Simulation summary

According to r2SCAN+rVV10, HgZr2Br4 (C2/m) has a mean Bader basin volume (Hg) of 42.3 Å³, a mean Bader basin volume (Zr) of 16.0 Å³ and a mean Bader basin volume (Br) of 30.9 Å³.
At the r2SCAN+U level, RbCuFeP<sub>2</sub>O<sub>8</sub> (P2<sub>1</sub>/c) shows a mean Bader basin volume (Rb) of 24.5 Å³, a mean Bader basin volume (Cu) of 10.4 Å³, a mean Bader basin volume (Fe) of 7.7 Å³, a mean Bader basin volume (P) of 2.8 Å³ and a mean Bader basin volume (O) of 14.8 Å³.
At the r2SCAN+U+rVV10 level, MnRbBr<sub>2</sub>F (P4/mmm) shows a mean Bader basin volume (Rb) of 26.1 Å³, a mean Bader basin volume (Mn) of 11.7 Å³, a mean Bader basin volume (Br) of 35.0 Å³ and a mean Bader basin volume (F) of 16.5 Å³.
At the DFT (r2SCAN) level, Fe<sub>2</sub>ZrGeC (Cmcm) shows a mean Bader basin volume (Zr) of 13.2 Å³, a mean Bader basin volume (Fe) of 11.6 Å³, a mean Bader basin volume (Ge) of 16.8 Å³ and a mean Bader basin volume (C) of 12.6 Å³.
At the DFT (r2SCAN) level, MnNiAs2 (Pmn21) shows a mean Bader basin volume (Mn) of 10.8 Å³, a mean Bader basin volume (Ni) of 11.6 Å³ and a mean Bader basin volume (As) of 19.7 Å³.
At the DFT (r2SCAN) level, BeNaB<sub>3</sub>O<sub>6</sub> (Pna2<sub>1</sub>) shows a mean Bader basin volume (Na) of 9.7 Å³, a mean Bader basin volume (Be) of 1.4 Å³, a mean Bader basin volume (B) of 1.6 Å³ and a mean Bader basin volume (O) of 16.8 Å³.
According to DFT (r2SCAN), CoMn<sub>2</sub>Si (I4/mmm) has a mean Bader basin volume (Mn) of 10.8 Å³, a mean Bader basin volume (Co) of 11.3 Å³ and a mean Bader basin volume (Si) of 12.8 Å³.
According to DFT (r2SCAN), HfAg<sub>2</sub>RbF<sub>8</sub> (C2/m) has a mean Bader basin volume (Rb) of 27.2 Å³, a mean Bader basin volume (Ag) of 20.3 Å³, a mean Bader basin volume (Hf) of 9.8 Å³ and a mean Bader basin volume (F) of 17.0 Å³.